Simulation summary

## ordered RaTe0.25Se0.75 (Pmmm)
r2SCAN+rVV10 results
Bader volume averaged over Ra sites: 33.8 Å^3
Bader volume averaged over Te sites: 54.6 Å^3
Bader volume averaged over Se sites: 46.8 Å^3

## SnZrSrRaO6 (F-43m)
r²SCAN results
Bader volume averaged over Ra sites: 23.8 Å^3
Bader volume averaged over Sr sites: 17.6 Å^3
Bader volume averaged over Zr sites: 9.8 Å^3
Bader volume averaged over Sn sites: 9.6 Å^3
Bader volume averaged over O sites: 13.8 Å^3

## RhMg3Y (P2_1/m)
r²SCAN results
Bader volume averaged over Y sites: 17.8 Å^3
Bader volume averaged over Mg sites: 15.6 Å^3
Bader volume averaged over Rh sites: 44.5 Å^3

## Y2Pt2Bi (P4/mbm)
r²SCAN results
Bader volume averaged over Y sites: 14.8 Å^3
Bader volume averaged over Pt sites: 26.8 Å^3
Bader volume averaged over Bi sites: 30.6 Å^3

## CdCaRb2Br6 (P2_1/c)
r2SCAN+rVV10 results
Bader volume averaged over Rb sites: 28.8 Å^3
Bader volume averaged over Ca sites: 13.6 Å^3
Bader volume averaged over Cd sites: 16.8 Å^3
Bader volume averaged over Br sites: 40.0 Å^3

## U3PbK4O12 (Im-3m)
r²SCAN results
Bader volume averaged over K sites: 19.3 Å^3
Bader volume averaged over Pb sites: 20.1 Å^3
Bader volume averaged over U sites: 14.3 Å^3
Bader volume averaged over O sites: 15.9 Å^3

## C2H8NO5P (P21/c)
r2SCAN+rVV10 results
Bader volume averaged over C sites: 7.6 Å^3
Bader volume averaged over H sites: 3.1 Å^3
Bader volume averaged over P sites: 3.5 Å^3
Bader volume averaged over O sites: 17.0 Å^3
Bader volume averaged over N sites: 15.9 Å^3

## SnIr5Mn2B2 (P4/mbm)
r²SCAN results
Bader volume averaged over Mn sites: 10.7 Å^3
Bader volume averaged over Ir sites: 17.7 Å^3
Bader volume averaged over Sn sites: 13.5 Å^3
Bader volume averaged over B sites: 6.1 Å^3

## Mg2CdSb2 (P3m1)
r2SCAN+rVV10 results
Bader volume averaged over Mg sites: 7.5 Å^3
Bader volume averaged over Cd sites: 24.6 Å^3
Bader volume averaged over Sb sites: 45.4 Å^3

## Ga5Cu2La5 (C2/m)
r²SCAN results
Bader volume averaged over La sites: 24.9 Å^3
Bader volume averaged over Cu sites: 19.3 Å^3
Bader volume averaged over Ga sites: 27.5 Å^3

## VAg2F6 (P2_1/c)
r2SCAN+U results
Bader volume averaged over Ag sites: 18.1 Å^3
Bader volume averaged over V sites: 6.4 Å^3
Bader volume averaged over F sites: 13.3 Å^3

## CuPt12Pd3 (P4/mmm)
r²SCAN results
Bader volume averaged over Pd sites: 13.4 Å^3
Bader volume averaged over Pt sites: 15.8 Å^3
Bader volume averaged over Cu sites: 9.8 Å^3

## La3BC2F2 (Pnma)
r²SCAN results
Bader volume averaged over La sites: 22.2 Å^3
Bader volume averaged over B sites: 12.3 Å^3
Bader volume averaged over C sites: 17.0 Å^3
Bader volume averaged over F sites: 14.2 Å^3

## Rh4Mg3Sc (R-3m)
r²SCAN results
Bader volume averaged over Sc sites: 9.7 Å^3
Bader volume averaged over Mg sites: 5.2 Å^3
Bader volume averaged over Rh sites: 24.0 Å^3

## Ga2AgNb (P4/mmm)
r²SCAN results
Bader volume averaged over Nb sites: 15.6 Å^3
Bader volume averaged over Ag sites: 17.8 Å^3
Bader volume averaged over Ga sites: 15.6 Å^3

## C17H13IN2O2Pd (P-1)
r2SCAN+rVV10 results
Bader volume averaged over N sites: 12.3 Å^3
Bader volume averaged over H sites: 5.9 Å^3
Bader volume averaged over Pd sites: 19.1 Å^3
Bader volume averaged over C sites: 10.4 Å^3
Bader volume averaged over O sites: 17.3 Å^3
Bader volume averaged over I sites: 48.8 Å^3

## V4CP2 (P-62m)
r²SCAN results
Bader volume averaged over V sites: 9.2 Å^3
Bader volume averaged over C sites: 11.1 Å^3
Bader volume averaged over P sites: 16.9 Å^3

## Os6La4O19 (I23)
r²SCAN results
Bader volume averaged over La sites: 18.6 Å^3
Bader volume averaged over Os sites: 10.6 Å^3
Bader volume averaged over O sites: 12.2 Å^3

## PbO (Pmn2_1)
r2SCAN+rVV10 results
Bader volume averaged over Pb sites: 24.1 Å^3
Bader volume averaged over O sites: 13.5 Å^3

## CaNiTiP3O12 (R3c)
r2SCAN+U results
Bader volume averaged over Ca sites: 13.2 Å^3
Bader volume averaged over Ni sites: 7.8 Å^3
Bader volume averaged over Ti sites: 6.8 Å^3
Bader volume averaged over P sites: 2.8 Å^3
Bader volume averaged over O sites: 15.7 Å^3

## Sn4CaSe5 (Immm)
r2SCAN+rVV10 results
Bader volume averaged over Ca sites: 14.2 Å^3
Bader volume averaged over Sn sites: 23.6 Å^3
Bader volume averaged over Se sites: 32.0 Å^3

## Ga3Pd2Mg2 (C2/m)
r²SCAN results
Bader volume averaged over Mg sites: 6.5 Å^3
Bader volume averaged over Pd sites: 25.0 Å^3
Bader volume averaged over Ga sites: 18.5 Å^3

## CmIr2 (Fd-3m)
r²SCAN results
Bader basin volume averaged over Cm sites: 17.6 Å^3
Bader volume averaged over Ir sites: 18.5 Å^3

## BNH3F3 (Pbca)
r2SCAN+rVV10 results
Bader volume averaged over B sites: 1.1 Å^3
Bader volume averaged over N sites: 13.3 Å^3
Bader volume averaged over H sites: 2.7 Å^3
Bader volume averaged over F sites: 15.5 Å^3

## ZnK14Ge16 (Pmn2_1)
r²SCAN results
Bader volume averaged over K sites: 24.8 Å^3
Bader volume averaged over Zn sites: 19.6 Å^3
Bader volume averaged over Ge sites: 39.5 Å^3

## HgRuBr6 (C2/m)
r2SCAN+rVV10 results
Bader volume averaged over Hg sites: 22.2 Å^3
Bader volume averaged over Ru sites: 13.9 Å^3
Bader volume averaged over Br sites: 32.6 Å^3

## Zn2Au3Cu4 (P-1)
r²SCAN results
Bader volume averaged over Cu sites: 11.8 Å^3
Bader volume averaged over Au sites: 18.7 Å^3
Bader volume averaged over Zn sites: 11.6 Å^3

## Ca2Pd3Cu (R-3m)
r²SCAN results
Bader volume averaged over Ca sites: 13.5 Å^3
Bader volume averaged over Pd sites: 22.1 Å^3
Bader volume averaged over Cu sites: 15.9 Å^3

## CoNiPt2 (Pmmm)
r²SCAN results
Bader volume averaged over Co sites: 9.9 Å^3
Bader volume averaged over Ni sites: 10.1 Å^3
Bader volume averaged over Pt sites: 16.5 Å^3

## Zr3C2N (I4/mmm)
r²SCAN results
Bader volume averaged over Zr sites: 11.4 Å^3
Bader volume averaged over C sites: 14.5 Å^3
Bader volume averaged over N sites: 13.2 Å^3

## ErN3O9 (P2_1/c)
r2SCAN+rVV10 results
Bader volume averaged over Er sites: 12.0 Å^3
Bader volume averaged over N sites: 5.6 Å^3
Bader volume averaged over O sites: 13.9 Å^3

## Sn2ZnY6 (P-62m)
r²SCAN results
Bader volume averaged over Y sites: 21.1 Å^3
Bader volume averaged over Zn sites: 38.3 Å^3
Bader volume averaged over Sn sites: 45.2 Å^3